Simulation summary

- otherwise H-terminated Si(001)-(2×1) with a top layer of Ge, reaction GeH2* → Ge* + H2(g) (elimination from an adsorbed fragment; the group's H leaves with one of its own H atoms) bridging neighbouring atoms of two dimers in one row (Ge and Ge), lateral cell area of 2.36 nm²: transition-state theory on rev-vdW-DF2//r2SCAN+rVV10 (remark: not checked against measurements; a lower path may exist) log10 of the rate constant of crossing the barrier in s⁻¹ (400 °C) 3.5, log10 of the rate constant of crossing the barrier in s⁻¹ (600 °C) 5.9, log10 of the rate constant of crossing the barrier in s⁻¹ (800 °C) 7.4, log10 of the rate constant of crossing the barrier in s⁻¹ (1000 °C) 8.5
- otherwise hydrogen-terminated Si(001) 2x1 surface, reaction C2H5* → H* + C2H4(g) (β-hydride elimination; the group's β H atom goes to the Si atom that bore the alkyl) at the two atoms of one dimer (Si-C2H5 and Si-H), lateral cell area of 2.36 nm²: transition-state theory on rev-vdW-DF2//r2SCAN+rVV10 (remark: not checked against measurements) log10 of the rate constant of crossing the barrier in s⁻¹ (400 °C) -10.7, log10 of the rate constant of crossing the barrier in s⁻¹ (600 °C) -5.1, log10 of the rate constant of crossing the barrier in s⁻¹ (800 °C) -1.7, log10 of the rate constant of crossing the barrier in s⁻¹ (1000 °C) 0.8
- H/Ge(110) at a coverage of one H on every top-layer Ge atom, etch step (*Ge)(*GeH)2GeF + HF(g) + NH3(g) → (*Ge)(*GeH)GeF2 + *GeH2 + NH3(g) (HF breaking the Ge-Ge chain bond, with NH3 as the proton's relay), 1.36 nm² slab model: transition-state theory on HSE06-D3(BJ)//r2SCAN+rVV10 with a ωB97M-V cluster correction (remark: r2SCAN+rVV10 missed its lab check on barriers) log10 of the rate constant of crossing the barrier in s⁻¹ (from the adsorbed state, 25 °C) -27.5, log10 of the rate constant of crossing the barrier in s⁻¹ (from the adsorbed state, 250 °C) -10.5, log10 of the rate constant of crossing the barrier in s⁻¹ (from the adsorbed state, 600 °C) -1.4
- Ti(0001) with a terrace F density of 3.4 per nm², etch step *TiF3 + *F → TiF4(g) (the Ti is an adatom, and takes F from the terrace), A = 1.19 nm² per surface cell: transition-state theory on r2SCAN+rVV10 (remark: not checked against measurements; a higher saddle may lie on the way; r2SCAN+rVV10's magnetism here may be an artefact; the products lie above the transition state) log10 of the rate constant of crossing the barrier in s⁻¹ (25 °C) 3.9, log10 of the rate constant of crossing the barrier in s⁻¹ (250 °C) 7.9, log10 of the rate constant of crossing the barrier in s⁻¹ (600 °C) 10.0
- OH-covered a-SiO2 with 4.1 OH sites per nm², reaction O-H* + Si2H6 → O-SiH2(SiH3)* + H2 (first ligand exchange), lateral cell size 1.45 nm²: transition-state theory on r2SCAN+rVV10 (remark: this method missed its lab check on barriers; one patch of a glass that a learned potential made) log10 of the rate constant of crossing the barrier in s⁻¹ (from the adsorbed state, 300 °C) -1.8, log10 of the rate constant of crossing the barrier in s⁻¹ (from the adsorbed state, 400 °C) 0.0
- otherwise clean In0.5Ga0.5As(110) surface, reaction CH3* + H* → CH4(g) (recombinative desorption) at two bonded surface atoms (Ga-CH3 and As-H), lateral cell area of 1.46 nm²: transition-state theory on RPBE//r2SCAN+rVV10 (remark: r2SCAN+rVV10 missed its lab check on barriers; a higher saddle may lie on the way; one random arrangement of the alloy) log10 of the rate constant of crossing the barrier in s⁻¹ (400 °C) 2.7, log10 of the rate constant of crossing the barrier in s⁻¹ (550 °C) 4.6, log10 of the rate constant of crossing the barrier in s⁻¹ (700 °C) 5.9
- amorphous Ta2O5 with 4.7 OH per nm², reaction O-HfCl3* + H2O → O-HfCl2(OH)* + HCl (co-reactant's ligand exchange; following O-H* + HfCl4 → O-HfCl3* + HCl; the grafted Hf is bonded to two O and one OH of the surface), 1.27 nm² cell: transition-state theory on rev-vdW-DF2//r2SCAN+rVV10 (remark: r2SCAN+rVV10 missed its lab check on barriers; a lower path may exist; one patch of a glass that a learned potential made; other bonds change too; the barrier may be largely the molecule's release from another site; the products lie above the transition state) log10 of the rate constant of crossing the barrier in s⁻¹ (from the adsorbed state, 300 °C) 6.4, log10 of the rate constant of crossing the barrier in s⁻¹ (from the adsorbed state, 400 °C) 7.3
- amorphous Si3N4 with 4.3 NH2 and 4.3 NH per nm², reaction N-H* + HfCl4 → N-HfCl3* + HCl (first ligand exchange), lateral cell area of 1.16 nm²: transition-state theory on r2SCAN+rVV10 (remark: this method missed its lab check on barriers; a lower path may exist; its edge-sharing tetrahedra may be unusually reactive; one patch of a glass that a learned potential made; the products lie above the transition state) log10 of the rate constant of crossing the barrier in s⁻¹ (from the adsorbed state, 100 °C) -1.2, log10 of the rate constant of crossing the barrier in s⁻¹ (from the adsorbed state, 200 °C) 1.9, log10 of the rate constant of crossing the barrier in s⁻¹ (from the adsorbed state, 300 °C) 4.0, log10 of the rate constant of crossing the barrier in s⁻¹ (from the adsorbed state, 400 °C) 5.4
- hydroxylated monoclinic-phase ZrO2 (-111), bridging OH site density 4.5 per nm², reaction O-H* + TiCl4 → O-TiCl3* + HCl (first ligand exchange), lateral cell area of 1.33 nm²: transition-state theory on r2SCAN+rVV10 (remark: this method missed its lab check on barriers) log10 of the rate constant of crossing the barrier in s⁻¹ (from the adsorbed state, 100 °C) 1.9, log10 of the rate constant of crossing the barrier in s⁻¹ (from the adsorbed state, 200 °C) 4.1, log10 of the rate constant of crossing the barrier in s⁻¹ (from the adsorbed state, 300 °C) 5.6, log10 of the rate constant of crossing the barrier in s⁻¹ (from the adsorbed state, 400 °C) 6.6
- clean surface of amorphous HfO2, etch step Br2(g) → Br (on 1 Hf) + Br (on 2 Hf and 1 O) (Br2 breaking its Br-Br bond), A = 1.19 nm² per surface cell: transition-state theory on rev-vdW-DF2//r2SCAN+rVV10 (remark: not checked against measurements; a lower path may exist; one patch of a glass that a learned potential made) log10 of the rate constant of crossing the barrier in s⁻¹ (from the start of the path, 25 °C) 8.4, log10 of the rate constant of crossing the barrier in s⁻¹ (from the start of the path, 250 °C) 10.2, log10 of the rate constant of crossing the barrier in s⁻¹ (from the start of the path, 600 °C) 11.1
- clean Si(001)-2×1, strained by +1.5% in its plane, reaction N (adatom) + Si (top layer) → N (top layer) + Si (adatom) (an adatom's exchange into the top layer), 2.44 nm² cell: transition-state theory on r2SCAN+rVV10 (remark: not checked against measurements; its electronic state is in doubt) log10 of the rate constant of crossing the barrier in s⁻¹ (400 °C) 3.9, log10 of the rate constant of crossing the barrier in s⁻¹ (600 °C) 6.0, log10 of the rate constant of crossing the barrier in s⁻¹ (800 °C) 7.3, log10 of the rate constant of crossing the barrier in s⁻¹ (1000 °C) 8.2
- otherwise hydrogen-terminated 4H-SiC(000-1) surface with steps one bilayer high, reaction CH3* + H* → CH4(g) (recombinative desorption) at two neighbouring atoms of a step's edge (Si-CH3 and Si-H), lateral cell area of 2.62 nm²: transition-state theory on RPBE//r2SCAN+rVV10 (remark: r2SCAN+rVV10 missed its lab check on barriers; a spin crossing wasn't calculated; a state with two lone dangling bonds may have a lower, spin-polarized form) log10 of the rate constant of crossing the barrier in s⁻¹ (1100 °C) 1.8, log10 of the rate constant of crossing the barrier in s⁻¹ (1350 °C) 3.6, log10 of the rate constant of crossing the barrier in s⁻¹ (1600 °C) 4.9